Calculated properties

InGaZnO4 in the amorphous state, O atom (neighbours Ga at 1.82 Å (which has 4 O), Zn at 2.02 Å (5 O), In at 2.10 Å (6 O)), melt-quench model no. 5, without defects, 1 eV smearing, energy calibration from the experimental ZnO peak position / LAK with a full core hole on r2SCAN geometries (remark: not checked against measurements; a learned potential made the glass) / peak cross-section of the O K-edge absorption (1st of 3 peaks): 0.97 Mb / peak cross-section of the O K-edge absorption (2nd of 3 peaks): 0.84 Mb / peak cross-section of the O K-edge absorption (3rd of 3 peaks): 0.50 Mb
amorphous oxide with a metal composition of In:Ga:Zn = 3:1:2, O atom (neighbours Ga at 1.83 Å (which has 5 O), Zn at 1.90 Å (4 O), In at 2.12 Å (6 O)), melt-quench model no. 4, without defects, 1 eV smearing, energy calibration from the experimental ZnO peak position / r2SCAN with a full core hole (remark: not checked against measurements; a learned potential made the glass) / peak cross-section of the O K-edge absorption (1st of 3 peaks): 1.42 Mb / peak cross-section of the O K-edge absorption (2nd of 3 peaks): 0.70 Mb / peak cross-section of the O K-edge absorption (3rd of 3 peaks): 0.49 Mb
amorphous oxide with a metal composition of In:Ga:Zn = 1:1:2, O atom (of a hydroxyl; neighbours Ga at 1.95 Å (which has 4 O), Zn at 2.01 Å (4 O), In at 2.35 Å (5 O); H at 0.981 Å; 0.98 Å from the defect) at interstitial H (charge +1; as a hydroxyl; nearest metals Ga at 2.5 Å, Zn at 2.6 Å, Zn at 2.6 Å, Ga at 2.7 Å and In at 2.7 Å), smeared by 1 eV, energy axis anchored to the peak position measured for ZnO / r2SCAN with half a core hole (remark: not checked against measurements; a learned potential made the glass) / peak cross-section of the O K-edge absorption (1st of 2 peaks): 0.78 Mb / peak cross-section of the O K-edge absorption (2nd of 2 peaks): 1.85 Mb
amorphous In-Ga-Zn oxide (In:Ga:Zn = 2:2:1), O atom (neighbours Ga at 1.88 Å (which has 5 O), In at 2.09 Å (5 O), In at 2.23 Å (6 O)), defect-free, quenched sample 1, 1 eV broadening, energy scale calibrated to ZnO's measured peak / r2SCAN with half a core hole (remark: not checked against measurements; a learned potential made the glass) / peak cross-section of the O K-edge absorption (1st of 2 peaks): 0.80 Mb / peak cross-section of the O K-edge absorption (2nd of 2 peaks): 0.99 Mb